Computed values

1. ordered Ge0.5Si0.5O2(100) in Cmmm, #65, 12.1 Å film: PBE electron affinity 5.2 eV
2. KF in Fm-3m, (001) surface, 15.9 Å film: PBEsol ionization energy 6.1 eV; vs experiment: KF (Fm-3m): ionisation energy = 10.44 eV (photoelectric threshold)
3. WMoSi4 in Cmmm: PBE bulk modulus 210 GPa
4. TaWCo6 in P-6m2, Ni substituting for Co (site 2 of 2), under +0.75% of biaxial strain in the (0001) plane, 16.7% Ni: LAK density of states within about 0.4 eV of the Fermi level 0.757 states/eV per atom
5. Sn2 W1 in P6222, #180: PBE computed band gap 0.0 eV
6. ordered LiTa0.5Nb0.5O3 in R3, #146, neutral Nb vacancy defect, 40-atom cell, from the pure elements: AM05 (remark: doubtful: it includes the strain energy of another functional's geometry) formation energy 16.6 eV
7. gold (Au) in Fm-3m, #225, (311) surface plane, 6.2 Å film: PBEsol computed band gap 0.0 eV; vs experiment: bulk Au (Fm-3m): band gap = 0 eV (a metal, no gap)
8. InGaAlAs3 in Imm2, (010) surface, 6.2 Å film: HSE06@PBE computed smallest direct gap 1.380 eV
9. Li1 Pt6 Zn1 in P4/mmm, #123, neutral Pt vacancy defect (next to 2 Li, 8 Pt and 2 Zn), 32-atom cell: PBEsol density of states within about 0.4 eV of the Fermi level 0.700 states/eV per atom
10. hexagonal palladium silicide(10-10), 22.2 Å film: LDA work function 5.1 eV; vs experiment: Pd2Si (P-62m): work function = 5.1 eV (approximate mid-value of reported values)
11. bcc tantalum metal: revPBE density of states within about 0.4 eV of the Fermi level 1.300 states/eV per atom
12. ordered Na0.5Li0.5S(010) in C2/m, #12, 11.4 Å film: HSE06@PBE computed band gap 2.2 eV
13. ordered Hf0.5Zr0.5C(10-10) in R-3m, #166, 4.7 Å film: r²SCAN work function 3.9 eV
14. rubidium graphite (RbC8) in P6/mmm, #191: PBE formation energy -0.1 eV/atom; vs experiment: RbC8 (Fddd): formation enthalpy = -47.8 kJ/mol
15. ordered W0.5Mo0.5STe in Cm, #8: r²SCAN+D3(BJ) lattice constant a 14.03 Å, lattice constant b 3.342 Å, lattice constant c 5.782 Å
16. Ta3Cu in Pm-3m, (111) surface, 7.0 Å film: r²SCAN (remark: doubtful: it includes the strain energy of another functional's geometry) surface energy 2.4 J/m2
17. A15 Nb3Ir: PET-OMat-S (machine-learned potential) longitudinal speed of sound in a polycrystal 5.645 km/s, transverse speed of sound in a polycrystal 3.094 km/s, elastic Debye temperature 396.9 K; vs experiment: Debye temperature = 377 K (A15)
18. ordered Ga0.5Al0.5Sb0.5As0.5(11-20) in R3m, #160, 8.3 Å film: r²SCAN+D3(BJ) (remark: doubtful: it includes the strain energy of another functional's geometry) surface energy 0.8 J/m2
19. Ni1 Si2 Zr1(100) in Pmn21, #31, 7.7 Å film: PBE density of states within about 0.2 eV of the Fermi level 0.340 states/eV per atom
20. H4 K2 Pt1(100) in I4/mmm, #139, 5.7 Å film: PBE computed smallest direct gap 3.150 eV
21. pilsenite (Bi4Te3), (11-20) surface plane, 11.1 Å film: HSEsol work function 4.4 eV
22. PtCdSb3 in I4mm: PBE+D3(BJ) formation energy 0.0 eV/atom
23. chalcopyrite zinc germanium arsenide in I-42d, #122: PBEsol highest zone-centre vibration of the computed cell 271.4 cm⁻¹
24. La1 Na1 O1 Se1(11-20) in R3m, #160, 12.0 Å film: r²SCAN (remark: doubtful: it includes the strain energy of another functional's geometry) surface energy 0.5 J/m2
25. ordered Cs0.5Rb0.5AgF3 in I422, #97: r²SCAN density 5.357 g/cm³, mean distance to the nearest neighbour 2.323 Å, lattice constant a 6.245 Å, lattice constant c 8.711 Å, mean distance from Cs to its 12 nearest neighbours 3.109 Å, mean distance from Rb to its 12 nearest neighbours 3.109 Å
26. V2MnCoSb2 in R3m, (11-20) surface, 6.2 Å film: PBE (remark: doubtful) work function 4.3 eV
27. Ge1 Si2 in P3m1, #156, neutral Ge vacancy defect (site 2 of 2), 24-atom cell: RPBE computed gap between filled and empty levels 0.000 eV
28. tantala (Ta2O5) in C2/m, #12: PBE mean electronic relative permittivity 3.735, long-wavelength refractive index (mean over directions) 1.933; vs experiment: Ta2O5 (phase not stated): electronic permittivity = 4.84 (from refractive index squared), refractive index = 2.28 (at 400 nm)
29. ordered W0.5Mo0.5S1.5Te0.5 in Pm, #6, isolated sheet, 2 layers: r²SCAN+D3(BJ) cleavage energy 0.5 J/m2
30. Al5 As1 In2 P6 in Cm, #8: r²SCAN volume 22 Å³/atom
31. B1 Ga1 N1 P1(11-20) in R3m, #160, 8.0 Å film: PBE electron affinity 4.3 eV
32. anti-NiAs-type niobium mononitride(10-10), 7.7 Å film: PBE work function 3.6 eV; vs experiment: NbN (phase not stated): work function = 3.92 eV